Computed values

r2SCAN+rVV10 predicts that the band of the bend of CH bonded to two C and Ir (mixed with the C-C stretch of CH bonded to two C and Ir; the highest in wavenumber of 5 such; 2 modes per cell) at the reacting site after the step RuCp2 → Ru(C5H5)* + C5H5* on clean Ir(111) (1.0 nm² cell) (remark: the product may have lower forms) has a weight of the assigned motion in the band of 59 %. r2SCAN+rVV10 predicts that the band of the bend of OH bonded to Si (mixed with the Si-O stretch of OH bonded to Si; the lower in wavenumber of 2 such; 3 modes per cell) at the reacting site after the step O-H* + Hf(OiPr)4 → O-Hf(OiPr)3* + iPrOH on α-cristobalite SiO₂(101) surface with 4.9 single silanol groups per nm² (1.6 nm² cell) (remark: the product may have lower forms) has a weight of the assigned motion in the band of 55 %.